DFT results

1. cubic Cs2KMnF6: PBE+D3 net spin moment 0.40 μ_B/atom
2. cubic Laves phase LaRu2: r²SCAN+D4 net spin moment 0.10 μ_B/atom
3. penroseite (NiSe2): DFT (r2SCAN) (remark: in its own antiferromagnetic order) net spin moment 0.00 μ_B/atom
4. CuAl2-type FeGe2: r²SCAN+rVV10 (remark: in its own antiferromagnetic order) net spin moment 0.00 μ_B/atom